Simulation summary

According to r2SCAN+rVV10, orthorhombic CoNbTe$_5$ (space group Cmcm) has a D$_{calc}$ of 7.21 g/cc, an energy above the convex hull of competing phases of 29 meV/atom, a cohesive energy E$_c$ of 3.78 eV/atom and a density of states at the Fermi level of 0.41 per eV per atom. At the DFT-HSE06 level, Y2ZrO5 (space group P21/c) shows a computed direct band gap of 6.15 eV. According to DFT-r2SCAN, rhombohedral Cu$_3$Mg$_2$Os (space group R$\bar{3}$m) has a D$_{calc}$ of 8.17 g/cc, an energy above the convex hull of competing phases of 197 meV/atom, a cohesive energy E$_c$ of 3.78 eV/atom and a density of states at the Fermi level of 0.61 per eV per atom. At the DFT-r2SCAN level, HfTaGe (space group Pnma) shows a Wulff shape elongation of 1, a flatness of the Wulff construction of 1.046, an area fraction of the dominant facet family in the Wulff shape of 29 %, an area-weighted mean surface energy from the Wulff construction of 2.28 J m⁻², an E$_f$ of a 5 nm nanoparticle of -0.316 eV/atom and a sphericity (Wulff construction) of 0.95.